Simulation summary

Crystal  Space group  Case  Functional  Remark  Highest-frequency Γ mode without LO–TO splitting [1/cm]
CdZnSe2  R3m  -  PBEsol  without LO-TO splitting  211
In₂GeHfO₇  Cm  -  MACE-MPA-0+D3(BJ) (machine-learned potential)  without LO-TO splitting  882
BiCl3  C2/m  on the lattice of BiBr3  PBE+D3(BJ)  without LO-TO splitting  236
MnRu₃  R3̄m  -  PET-OMat-S (machine-learned potential)  not the ground state; without LO-TO splitting  241